## non-crystalline InGaZnO4, Zn atom (bonded to 5 O; to 4 O without the defect; 3.44 Å from the defect) at interstitial H (charge +1; as a hydroxyl; nearest metals Ga at 2.4 Å, Zn at 2.6 Å, Ga at 2.6 Å, Ga at 3.1 Å and Zn at 3.1 Å)
LAK on r2SCAN geometries results
remark: such values missed their lab check; a learned potential made the glass
QCC C_Q for Zn-67: 35.0 MHz